Simulation summary

CaScB4 (#191)
functional: PET-OMAD-S (machine-learned potential)
remark: without LO-TO splitting
maximum zone-center phonon frequency (no LO-TO splitting): 669 cm^-1